First-principles data

crystal  symmetry  case  functional  remark  result
diamond (C)  -  boron at a substitutional site (B(C)), q = -1, without phonon-carrier scattering  r2SCAN + T-matrix and Boltzmann transport  this method missed its lab check on dopants that give free carriers  threshold defect concentration (lowering the lattice thermal conductivity at 300 K by 10%) 8e+19 cm⁻³
zincblende AlP  -  hydrogen dopant on a phosphorus site (H(P)), charge state +2, off-center H, free-carrier scattering neglected  r2SCAN + T-matrix and Boltzmann transport  this method missed its lab check on dopants that give free carriers; the defect's scattering is probably a little low  threshold defect concentration (lowering the lattice thermal conductivity at 300 K by 10%) 4.4e+18 cm⁻³; threshold defect concentration (lowering the lattice thermal conductivity at 300 K by 50%) 5.4e+19 cm⁻³
zinc-blende GeSi  F-43m  vacancy on Ge's site, ordered model, charge +2, no free-carrier scattering  r2SCAN + T-matrix and Boltzmann transport  this method missed its lab check on dopants that give free carriers; the real, disordered material conducts heat much less well; a lower structure may have been missed; this charge state may not be the stable one; rough, as an atom is too loosely held to be harmonic; sensitive to a small gap between the defect's levels  threshold defect concentration (lowering the lattice thermal conductivity at 300 K by 10%) 4.3e+17 cm⁻³; threshold defect concentration (lowering the lattice thermal conductivity at 300 K by 50%) 9.8e+18 cm⁻³
rocksalt MgO  -  aluminum dopant on a magnesium site (Al(Mg)), q = +1, without phonon-carrier scattering  HSE06 (partly with r2SCAN force constants) + T-matrix and Boltzmann transport  the same calculation in r2SCAN missed its lab check on dopants that give free carriers; the defect's scattering is probably a little low  threshold defect concentration (lowering the lattice thermal conductivity at 300 K by 10%) 1.3e+20 cm⁻³
diamond-cubic Ge  -  rhodium at a substitutional site (Rh(Ge)), q = -1, without phonon-carrier scattering  PBEsol (partly with r2SCAN force constants) + T-matrix and Boltzmann transport  the same calculation in r2SCAN missed its lab check on dopants that give free carriers; rough, as its electronic state depends on the k-points; the host's gap nearly or wholly closes in this functional; the force constants are rough; sensitive to a small gap between the defect's levels  threshold defect concentration (lowering the lattice thermal conductivity at 300 K by 10%) 1.2e+18 cm⁻³; threshold defect concentration (lowering the lattice thermal conductivity at 300 K by 50%) 3.8e+19 cm⁻³
wurtzite AlN  #186  iron dopant on an aluminum site (Fe(Al)), orientation-averaged, defect charge -1, spin moment 4 μ_B, neglecting scattering by free electrons and holes  HSE06 (partly with r2SCAN force constants) + T-matrix and Boltzmann transport  the same calculation in r2SCAN missed its lab check on dopants that give free carriers; the defect's scattering is probably a little low; leaves out scattering by the defect's spin or reorientation  threshold defect concentration (lowering the lattice thermal conductivity at 300 K by 10%) 4.2e+18 cm⁻³; threshold defect concentration (lowering the lattice thermal conductivity at 300 K by 50%) 6.3e+19 cm⁻³
zincblende GaAs  -  lithium at an interstitial site (Liᵢ), q = +1, without phonon-carrier scattering  HSE06 (partly with r2SCAN force constants) + T-matrix and Boltzmann transport  the same calculation in r2SCAN missed its lab check on dopants that give free carriers; the defect's scattering is probably a little low  threshold defect concentration (lowering the lattice thermal conductivity at 300 K by 10%) 5.1e+19 cm⁻³
cubic BAs  -  chromium dopant on a boron site (Cr(B)), q = +1, 2S = 2, no scattering by free electrons or holes  r2SCAN + T-matrix and Boltzmann transport  this method missed its lab check on dopants that give free carriers; leaves out scattering by the defect's spin or reorientation  threshold defect concentration (lowering the lattice thermal conductivity at 300 K by 10%) 3.9e+17 cm⁻³; threshold defect concentration (lowering the lattice thermal conductivity at 300 K by 50%) 4.2e+18 cm⁻³
bixbyite In2O3  Ia-3  Ni on In's site, S6-symmetric In site, charge +1, no free-carrier scattering  PBEsol (partly with r2SCAN force constants) + T-matrix and Boltzmann transport  the same calculation in r2SCAN missed its lab check on dopants that give free carriers; the defect's scattering is probably a little low; the change in the bonds probably reaches beyond the atoms calculated  threshold defect concentration (lowering the lattice thermal conductivity at 300 K by 10%) 1.4e+20 cm⁻³
β-Si₃N₄  -  vacancy on N's site, site: N 2c (3-fold axis), charge state: +1, w/o free-carrier scattering, directional avg.  PBEsol (partly with r2SCAN force constants) + T-matrix and Boltzmann transport  the same calculation in r2SCAN missed its lab check on dopants that give free carriers; the defect's scattering is probably a little low; this method makes the pure crystal's conductivity far too high; a defect's relative effect may be much too large; a lower structure may have been missed; this charge state may not be the stable one  threshold defect concentration (lowering the lattice thermal conductivity at 300 K by 10%) 7.8e+18 cm⁻³; threshold defect concentration (lowering the lattice thermal conductivity at 300 K by 50%) 1.3e+20 cm⁻³
zincblende BP  -  nitrogen at an interstitial site (Nᵢ), q = +1, without phonon-carrier scattering  PBEsol (partly with r2SCAN force constants) + T-matrix and Boltzmann transport  the same calculation in r2SCAN missed its lab check on dopants that give free carriers; from a small supercell, whose images affect the defect strongly  threshold defect concentration (lowering the lattice thermal conductivity at 300 K by 10%) 2e+18 cm⁻³; threshold defect concentration (lowering the lattice thermal conductivity at 300 K by 50%) 3.8e+19 cm⁻³
wurtzite BeO  #186  nitrogen dopant on an oxygen site (N(O)), charge state -1, free-carrier scattering neglected, directionally averaged  r2SCAN + T-matrix and Boltzmann transport  this method missed its lab check on dopants that give free carriers; the defect's scattering is probably a little low; the change in the bonds probably reaches beyond the atoms calculated  threshold defect concentration (lowering the lattice thermal conductivity at 300 K by 10%) 5.6e+19 cm⁻³; threshold defect concentration (lowering the lattice thermal conductivity at 300 K by 50%) 1e+21 cm⁻³
wurtzite ZnO  -  antimony dopant on a zinc site (Sb(Zn)), charge state +3, free-carrier scattering neglected, directionally averaged  PBEsol (partly with r2SCAN force constants) + T-matrix and Boltzmann transport  the same calculation in r2SCAN missed its lab check on dopants that give free carriers; the defect's scattering is probably a little low; the change in the bonds probably reaches beyond the atoms calculated  threshold defect concentration (lowering the lattice thermal conductivity at 300 K by 10%) 5.8e+18 cm⁻³; threshold defect concentration (lowering the lattice thermal conductivity at 300 K by 50%) 9.4e+19 cm⁻³
4H-SiC  -  selenium dopant on a carbon site (Se(C)), 4H polytype, hexagonal C site, neutral charge state, orientationally averaged  PBEsol (partly with r2SCAN force constants) + T-matrix and Boltzmann transport  the same calculation in r2SCAN missed its lab check; from a small supercell, whose images affect the defect strongly  threshold defect concentration (lowering the lattice thermal conductivity at 300 K by 10%) 1.5e+18 cm⁻³; threshold defect concentration (lowering the lattice thermal conductivity at 300 K by 50%) 3.8e+19 cm⁻³
c-Si  -  magnesium at a substitutional site (Mg(Si)), q = -2, without phonon-carrier scattering  HSE06 (partly with r2SCAN force constants) + T-matrix and Boltzmann transport  the same calculation in r2SCAN missed its lab check on dopants that give free carriers  threshold defect concentration (lowering the lattice thermal conductivity at 300 K by 10%) 6.1e+18 cm⁻³; threshold defect concentration (lowering the lattice thermal conductivity at 300 K by 50%) 1.3e+20 cm⁻³
wurtzite GaN  -  ruthenium dopant on a gallium site (Ru(Ga)), charge state +1, free-carrier scattering neglected, directionally averaged  PBEsol (partly with r2SCAN force constants) + T-matrix and Boltzmann transport  the same calculation in r2SCAN missed its lab check on dopants that give free carriers; the defect's scattering is probably a little low; from a small supercell, whose images affect the defect strongly  threshold defect concentration (lowering the lattice thermal conductivity at 300 K by 10%) 1e+19 cm⁻³; threshold defect concentration (lowering the lattice thermal conductivity at 300 K by 50%) 1.7e+20 cm⁻³
AlSb  #216  copper dopant on an aluminum site (Cu(Al)), q = -2, without phonon-carrier scattering  r2SCAN + T-matrix and Boltzmann transport  this method missed its lab check on dopants that give free carriers; the defect's scattering is probably a little low  threshold defect concentration (lowering the lattice thermal conductivity at 300 K by 10%) 9.6e+18 cm⁻³; threshold defect concentration (lowering the lattice thermal conductivity at 300 K by 50%) 1.5e+20 cm⁻³
ZnInGaO₄  #160  chromium dopant on a zinc site (Cr(Zn)), orientationally averaged, ordered configuration, +2 charge state with 2 unpaired electrons, without scattering by free carriers  r2SCAN + T-matrix and Boltzmann transport  this method missed its lab check on dopants that give free carriers; the defect's scattering is probably a little low; leaves out scattering by the defect's spin or reorientation; the real, disordered material conducts heat much less well  threshold defect concentration (lowering the lattice thermal conductivity at 300 K by 10%) 5.7e+19 cm⁻³
alpha-Al₂O₃  -  zinc dopant on an aluminum site (Zn(Al)), charge state -1, free-carrier scattering neglected, directionally averaged  HSE06 (partly with r2SCAN force constants) + T-matrix and Boltzmann transport  the same calculation in r2SCAN missed its lab check on dopants that give free carriers; the defect's scattering is probably a little low  threshold defect concentration (lowering the lattice thermal conductivity at 300 K by 10%) 4e+19 cm⁻³; threshold defect concentration (lowering the lattice thermal conductivity at 300 K by 50%) 8.2e+20 cm⁻³
alpha-Ga2O3  R-3c  C on Ga's site, charge +1, C relaxed off the site, no free-carrier scattering, averaged over directions  HSE06 (partly with r2SCAN force constants) + T-matrix and Boltzmann transport  the same calculation in r2SCAN missed its lab check on dopants that give free carriers; the defect's scattering is probably a little low  threshold defect concentration (lowering the lattice thermal conductivity at 300 K by 10%) 4.2e+19 cm⁻³; threshold defect concentration (lowering the lattice thermal conductivity at 300 K by 50%) 6.6e+20 cm⁻³
zincblende InP  #216  silicon dopant on an indium site (Si(In)), q = +1, without phonon-carrier scattering  HSE06 (partly with r2SCAN force constants) + T-matrix and Boltzmann transport  the same calculation in r2SCAN missed its lab check on dopants that give free carriers; the defect's scattering is probably a little low  threshold defect concentration (lowering the lattice thermal conductivity at 300 K by 10%) 5.9e+18 cm⁻³; threshold defect concentration (lowering the lattice thermal conductivity at 300 K by 50%) 8.5e+19 cm⁻³
BN  #216  carbon dopant on a boron site (C(B)), charge-neutral, 1 unpaired spin  PBEsol (partly with r2SCAN force constants) + T-matrix and Boltzmann transport  the same calculation in r2SCAN missed its lab check; leaves out scattering by the defect's spin or reorientation  threshold defect concentration (lowering the lattice thermal conductivity at 300 K by 10%) 2.4e+19 cm⁻³; threshold defect concentration (lowering the lattice thermal conductivity at 300 K by 50%) 3.6e+20 cm⁻³
rutile SnO₂  -  hydrogen at an interstitial site (Hᵢ), charge state +1, free-carrier scattering neglected, directionally averaged  HSE06 (partly with r2SCAN force constants) + T-matrix and Boltzmann transport  the same calculation in r2SCAN missed its lab check on dopants that give free carriers; the defect's scattering is probably a little low  threshold defect concentration (lowering the lattice thermal conductivity at 300 K by 10%) 9.2e+19 cm⁻³
wurtzite InN  P63mc  vacancy on N's site, charge +3, no free-carrier scattering, averaged over directions  PBEsol (partly with r2SCAN force constants) + T-matrix and Boltzmann transport  the same calculation in r2SCAN missed its lab check on dopants that give free carriers; the defect's scattering is probably a little low; the host's gap nearly or wholly closes in this functional; a lower structure may have been missed; this charge state may not be the stable one  threshold defect concentration (lowering the lattice thermal conductivity at 300 K by 10%) 2.5e+18 cm⁻³; threshold defect concentration (lowering the lattice thermal conductivity at 300 K by 50%) 4e+19 cm⁻³